Simulation summary

[HSE06 ΔSCF] orthorhombic-phase (100) Hf0.5Zr0.5O2 on top of a-SiO2, Hf atom (bonded to 7 O at 2.02 to 2.50 Å and 1 Cl at 2.52 Å; bonded to the added Cl; 0.7 Å into the orthorhombic Hf0.5Zr0.5O2 from the interface) at an O vacancy with added Cl (charge +1; 0.6 Å into the orthorhombic Hf0.5Zr0.5O2 from the interface) in a stack (remark: atoms' shifts narrowly missed their lab check; one small model of the interface; the alloy is an ordered stand-in; the frozen core made Hf's shifts 21% too large in test molecules): Hf 4f binding-energy shift relative to the defect-free orthorhombic Hf0.5Zr0.5O2 mean line = 0.91 eV
[PBEsol ΔSCF on r2SCAN geometries] HfSiO4 in I41/amd, hafnium–oxygen divacancy, charge 0, atom: Hf with 7 O at 1.97 to 2.22 Å, 3.7 Å from the defect (remark: such values missed their lab check, which had only other elements; the frozen core may make Hf's shifts 10 to 20% too large): ΔBE(Hf 4f) vs. defect-free bulk = -0.30 eV